Simulation summary

V6PtGa [Pm-3], Zn substituting for Ga, 1 in 4 | DFT (r2SCAN) | substitution energy 0.85 eV
CuBO2 [I-42d], (110) surface, 12.2 Å film | r2SCAN+D3(BJ)-ATM | electron affinity χ 3.46 eV
tetragonal intermetallic Sc2MnPt9 [P4/mmm, #123], neutral interstitial hydrogen, vs. pure elements, 24 atoms/cell | DFT-PBEsol | ΔE_f 0.22 eV
Cd5Zn3S7Se [P3m1], neutral Se-on-S antisite (site 7 of 7), 48-atom cell | DFT (r2SCAN) | theoretical largest spacing between adjacent energy levels near the Fermi level 1.215 eV | theoretical highest occupied to lowest unoccupied eigenvalue gap 1.215 eV